Calculated properties

r2SCAN+rVV10 gives LiCaAlF6 (P-31c) a shear modulus of 40 GPa and a Young modulus of 102 GPa. Measurements on it find a Young's modulus of 96 GPa (trigonal, 300 K).

PBEsol gives Ni3Sn-type InNi3 a shear modulus of 63 GPa and a Young modulus of 169 GPa.

r²SCAN gives OSc (Fm-3m) a shear modulus of 109 GPa and a Young modulus of 276 GPa.

r2SCAN+rVV10 gives NdTe (Fm-3m) a shear modulus of 26 GPa and a Young modulus of 68 GPa.

r²SCAN predicts that Au8Pd4Sr (I4/mmm) has a shear modulus of 32 GPa and a Young modulus of 89 GPa.

r²SCAN gives As32Be16Ge8MnSn7 (P-4) a shear modulus of 46 GPa and a Young modulus of 113 GPa.

r²SCAN gives BeSi2Ti2 (C2/m) a shear modulus of 109 GPa and a Young modulus of 263 GPa.

r²SCAN predicts that CN2Ti8 (C2/m) has a shear modulus of 96 GPa and a Young modulus of 242 GPa.